Computed values

Formula, Symmetry, System, Theory, net μ_spin per cell [Bohr magnetons], Largest local spin magnetic moment μ_spin [Bohr magnetons]
MnHfF6, Fm-3m, "Nb substituting for Hf, 1 in 4", r2SCAN50, 21, 4.714